Calculated properties

When PdTe (R-3m) is calculated with HSE06, the near-Fermi-level density of states (DOS, window half-width ≈ 0.4 eV) is 0.418 states/eV per atom.
We ran HSE06 on a neutral Ga-on-In antisite in In2GaBSb4 (Pmm2) (32-atom cell) and found that its near-Fermi-level density of states (DOS, window half-width ≈ 0.4 eV) is 0.026 states/eV per atom.
When neutral O_i in AlGa4Mn (I4/mcm) (24 atoms per supercell) is calculated with LDA, the near-Fermi-level density of states (DOS, window half-width ≈ 0.4 eV) is 0.595 states/eV per atom, the spin polarisation near the Fermi level is -9.06 % and the maximum local spin moment is 1.004 μB.
We ran SOGGA on Ni_Cu in CuHf4P (P4/mcc) (substituted fraction x = 1/4) and found that its near-Fermi-level density of states (DOS, window half-width ≈ 0.4 eV) is 0.839 states/eV per atom.
When Sn_Al in Al2GaC (P6_3/mmc) (substituted fraction x = 1/36) is calculated with r2SCAN+D3(BJ), the near-Fermi-level density of states (DOS, window half-width ≈ 0.4 eV) is 0.192 states/eV per atom.
When neutral Ag_i in Sn6Ag12Au (R-3) (38 atoms per supercell) is calculated with HISS, the near-Fermi-level density of states (DOS, window half-width ≈ 0.4 eV) is 0.225 states/eV per atom.
When Sr2Cu3InGe4 (P-4m2) is calculated with r²SCAN, the near-Fermi-level density of states (DOS, window half-width ≈ 0.4 eV) is 0.305 states/eV per atom.
When L10 titanium monoaluminide is calculated with rev-vdW-DF2, the near-Fermi-level density of states (DOS, window half-width ≈ 0.4 eV) is 0.882 states/eV per atom.
We ran PBEsol on a neutral Ni-on-Mn antisite (next to 6 Fe, 3 Mn, 1 Ni and 2 Pt) in Mn2Fe3PtNi2 (Pm) (32-atom cell) (remark: doubtful: the cells may be in different spin or electronic states, so their differences needn't come from the stated change) and found that its near-Fermi-level density of states (DOS, window half-width ≈ 0.4 eV) is 1.133 states/eV per atom and its spin polarisation near the Fermi level is -14.22 %.
When Hf_V (site 2 of 2) in MoWV2Si8 (P2/m) (substituted fraction x = 1/4) is calculated with PBEsol, the near-Fermi-level density of states (DOS, window half-width ≈ 0.4 eV) is 0.304 states/eV per atom.
We ran r2SCAN+SOC on neutral V_Sr in Ir3MgSr2Sb4 (P-4m2) (30 atoms per supercell) and found that its near-Fermi-level density of states (DOS, window half-width ≈ 0.4 eV) is 0.540 states/eV per atom.
We ran HISS on C15 Co2Ti and found that its near-Fermi-level density of states (DOS, window half-width ≈ 0.4 eV) is 0.827 states/eV per atom.